Computed values

With PBE, we obtain for a neutral Se-on-W antisite defect in S2Se2VW [P3m1] (supercell of 24 atoms) a D(E) averaged from about 0.4 eV below to about 0.4 eV above EF of 0.437 states/eV per atom, a spin polarisation of the electronic states near the Fermi level of -15.98 %, a cell spin magnetic moment of 3.185 Bohr magnetons and a maximum local spin moment of 0.981 Bohr magnetons. Calculations on Sn on the Ga site in Ga2LiPt [Fm-3m] (on 1 of 16 sublattice sites) with AM05 yield a D(E) averaged from about 0.4 eV below to about 0.4 eV above EF of 0.236 states/eV per atom. With r²SCAN, we obtain for C2Co6MgTi [P4/mmm] a D(E) averaged from about 0.4 eV below to about 0.4 eV above EF of 0.590 states/eV per atom. With PBE+D3(BJ), we obtain for Hg on the Al site (next to 3 Al) in ordered LaAl1.5In0.5 [Pmm2] (on 1 of 12 sublattice sites) a D(E) averaged from about 0.4 eV below to about 0.4 eV above EF of 0.588 states/eV per atom. With PBE, we obtain for Ge on the Sb site in AsGaInSb [R3m] (on 1 of 7 sublattice sites) a D(E) averaged from about 0.4 eV below to about 0.4 eV above EF of 0.157 states/eV per atom. With PBE, we obtain for neutral B in an interstitial position in CHf2N2Ti [Imm2] (supercell of 30 atoms) a D(E) averaged from about 0.4 eV below to about 0.4 eV above EF of 0.317 states/eV per atom. Calculations on W on the Nb site in MoN2Nb [Pmm2] (on 1 of 8 sublattice sites) with PBE yield a D(E) averaged from about 0.4 eV below to about 0.4 eV above EF of 0.424 states/eV per atom. With GFN1-xTB (tight binding), we obtain for a neutral Ge-site vacancy (site 6 of 6) in CGe6Sn [P3m1] (supercell of 32 atoms) a D(E) averaged from about 0.4 eV below to about 0.4 eV above EF of 0.195 states/eV per atom. Calculations on a neutral Rh-site vacancy in LiRh2Si2 [P4/mbm] (supercell of 30 atoms) with PBEsol yield a D(E) averaged from about 0.4 eV below to about 0.4 eV above EF of 0.275 states/eV per atom. With PBE+D3(BJ), we obtain for Mo3ReS8 [Imm2] a D(E) averaged from about 0.4 eV below to about 0.4 eV above EF of 0.240 states/eV per atom. With PBE, we obtain for a neutral W-on-Mo antisite in TaWMoP3 [Amm2] (30-atom cell) a D(E) averaged from about 0.4 eV below to about 0.4 eV above EF of 0.406 states/eV per atom. With PBE, we obtain for As3Ga6NPSb [P1] a D(E) averaged from about 0.4 eV below to about 0.4 eV above EF of 0.082 states/eV per atom. Calculations on a neutral Pd-site vacancy in B2 AlPd [Pm-3m] (supercell of 32 atoms) with AM05 yield a D(E) averaged from about 0.4 eV below to about 0.4 eV above EF of 0.326 states/eV per atom. Calculations on CGe7 [P3m1] with PBEsol yield a D(E) averaged from about 0.4 eV below to about 0.4 eV above EF of 0.137 states/eV per atom. With PBEsol, we obtain for Si5C7 [Cm] a D(E) averaged from about 0.4 eV below to about 0.4 eV above EF of 0.096 states/eV per atom. Calculations on CdLi2Pd [Fm-3m] with SCAN yield a D(E) averaged from about 0.4 eV below to about 0.4 eV above EF of 0.295 states/eV per atom.